Simulation summary

[RPBE on rescaled r2SCAN geometries] added sulfur atom in amorphous TaN, mean over cells, without zero-point energy (remark: not checked against measurements; the glass itself settled at a site, which makes this unsure; the glass itself settled at a saddle, which makes this unsure; a most stable site has a host atom moved to another place, and a lower one may have been missed; one hop may have a higher saddle; leaves out a cell with no converged saddle; for H in metallic glasses such barriers are mostly above the measured ones; a learned potential made the glass): activation energy for diffusion Qd = 4.58 eV
[RPBE on rescaled r2SCAN geometries] an extra O atom in amorphous W2N, in one cell, at the highest saddle of the easiest endless path, with nearby atoms W 1.96, W 2.03, W 2.05 Å away, without zero-point energy (remark: not checked against measurements; a cell of the glass isn't fully settled; the settled glass's own saddles weren't calculated, which makes the barrier unsure; a most stable site has a host atom moved to another place, and a lower one may have been missed; one hop may have a higher saddle; for H in metallic glasses such barriers are mostly above the measured ones; a learned potential made the glass): activation energy for diffusion Qd = 2.03 eV
[RPBE on rescaled r2SCAN geometries] added nitrogen atom in amorphous Mo2C, mean over cells, without zero-point energy (remark: not checked against measurements; a saddle's energy may be too low, if the glass itself settled; a most stable site has a host atom moved to another place, and a lower one may have been missed; a cell of the glass isn't fully settled; the settled glass's own saddles weren't calculated, which makes the barrier unsure; for H in metallic glasses such barriers are mostly above the measured ones; a learned potential made the glass): activation energy for diffusion Qd = 2.26 eV
[DFT-r2SCAN] an extra N atom in amorphous Ru72B28, in one cell, at the highest saddle of the easiest endless path, with nearby atoms Ru 1.90, Ru 1.92, Ru 2.00, Ru 2.03, B 2.05 Å away, without zero-point energy (remark: not checked against measurements; a most stable site has a host atom moved to another place, and a lower one may have been missed; for H in metallic glasses such barriers are mostly above the measured ones; a learned potential made the glass): activation energy for diffusion Qd = 1.77 eV
[RPBE on rescaled r2SCAN geometries] an extra C atom in amorphous Ti47N33O20, in one cell, at the highest saddle of the easiest endless path, with nearby atoms N 1.38, Ti 1.97, Ti 1.98, Ti 2.02 Å away, without zero-point energy (remark: not checked against measurements; a most stable site has a host atom moved to another place, and a lower one may have been missed; an unconverged hop may be higher; for H in metallic glasses such barriers are mostly above the measured ones; a learned potential made the glass): activation energy for diffusion Qd = 3.84 eV
[PBEsol on rescaled r2SCAN geometries] added oxygen atom in amorphous TaB2, mean over cells, without zero-point energy (remark: not checked against measurements; a saddle's energy may be too low, if the glass itself settled; a most stable site has a host atom moved to another place, and a lower one may have been missed; one hop may have a higher saddle; an unconverged hop may be higher; for H in metallic glasses such barriers are mostly above the measured ones; a learned potential made the glass): activation energy for diffusion Qd = 3.02 eV
[DFT-r2SCAN] added oxygen atom in amorphous Ta50Si20N30, in one cell, at the highest saddle of the easiest endless path, with nearby atoms Ta 2.02, Ta 2.17, Ta 2.27 Å away, without zero-point energy (remark: not checked against measurements; a site's energy may be too low, if the glass itself settled; a most stable site has a host atom moved to another place, and a lower one may have been missed; for H in metallic glasses such barriers are mostly above the measured ones; a learned potential made the glass): activation energy for diffusion Qd = 2.10 eV
[PBEsol on rescaled r2SCAN geometries] added oxygen atom in amorphous TiB2, mean over cells, without zero-point energy (remark: not checked against measurements; the glass itself settled at a site, which makes this unsure; the glass itself settled at a saddle, which makes this unsure; a most stable site has a host atom moved to another place, and a lower one may have been missed; an unconverged hop may be higher; a lower path may have been missed; for H in metallic glasses such barriers are mostly above the measured ones; a learned potential made the glass): activation energy for diffusion Qd = 3.40 eV
[PBEsol on rescaled r2SCAN geometries] added oxygen atom in amorphous Cu50Zr50, mean over cells, without zero-point energy (remark: not checked against measurements; a site's energy may be too low, if the glass itself settled; a most stable site has a host atom moved to another place, and a lower one may have been missed; for H in metallic glasses such barriers are mostly above the measured ones; a learned potential made the glass): activation energy for diffusion Qd = 1.91 eV
[PBEsol on rescaled r2SCAN geometries] added chlorine atom in amorphous TaC, mean over cells, without zero-point energy (remark: not checked against measurements; a site's energy may be too low, if the glass itself settled; a most stable site has a host atom moved to another place, and a lower one may have been missed; an unconverged hop may be higher; leaves out a cell with no converged saddle; for H in metallic glasses such barriers are mostly above the measured ones; a learned potential made the glass): activation energy for diffusion Qd = 4.11 eV
[RPBE on rescaled r2SCAN geometries] added helium atom in amorphous Ti42Si8N50, mean over cells, without zero-point energy (remark: not checked against measurements; a cell of the glass isn't fully settled; the settled glass's own saddles weren't calculated, which makes the barrier unsure; a most stable site has a host atom moved to another place, and a lower one may have been missed; for H in metallic glasses such barriers are mostly above the measured ones; a learned potential made the glass): activation energy for diffusion Qd = 2.11 eV
[PBEsol on rescaled r2SCAN geometries] added oxygen atom in amorphous Ru72B28, in one cell, at the highest saddle of the easiest endless path, with nearby atoms B 1.41, Ru 2.00, Ru 2.13, Ru 2.33, Ru 2.45 Å away, without zero-point energy (remark: not checked against measurements; a most stable site has a host atom moved to another place, and a lower one may have been missed; an unconverged hop may be higher; for H in metallic glasses such barriers are mostly above the measured ones; a learned potential made the glass): activation energy for diffusion Qd = 1.87 eV
[PBEsol on rescaled r2SCAN geometries] an extra Cl atom in amorphous TiSi, in one cell, at the highest saddle of the easiest endless path, with nearby atoms Ti 2.27, Ti 2.32, Ti 2.34, Ti 2.51, Si 2.60 Å away, without zero-point energy (remark: not checked against measurements; a site's energy may be too low, if the glass itself settled; a most stable site has a host atom moved to another place, and a lower one may have been missed; for H in metallic glasses such barriers are mostly above the measured ones; a learned potential made the glass): activation energy for diffusion Qd = 2.83 eV
[RPBE on rescaled r2SCAN geometries] added fluorine atom in amorphous Ti42C17N41, mean over cells, without zero-point energy (remark: not checked against measurements; a site's energy may be too low, if the glass itself settled; a cell of the glass isn't fully settled; the settled glass's own saddles weren't calculated, which makes the barrier unsure; a most stable site has a host atom moved to another place, and a lower one may have been missed; the glass itself settled at a site, which makes this unsure; for H in metallic glasses such barriers are mostly above the measured ones; a learned potential made the glass): activation energy for diffusion Qd = 2.48 eV